[r²SCAN] Sm3HoO6 (R-3, rhombohedral): E_f = -3.78 eV atom⁻¹